{"compound": "KYCdSe3", "space_group": "Cmcm, orthorhombic", "method": "r2SCAN+rVV10 shifted to the HSE06 gap", "refractive index at long wavelengths": 2.35, "electronic permittivity": 5.50, "refractive index at 589 nm": 2.50, "birefringence at long wavelengths": 0.108, "birefringence at 589 nm": 0.135, "Abbe number": 11}
{"compound": "PbCeAg2Br8", "space_group": "P-1", "method": "r2SCAN+rVV10 shifted to the HSE06 gap", "refractive index at long wavelengths": 2.22, "electronic permittivity": 4.91, "refractive index at 589 nm": 2.32, "birefringence at long wavelengths": 0.231, "birefringence at 589 nm": 0.525, "onset of direct absorption at 1 per μm [eV]": 1.57}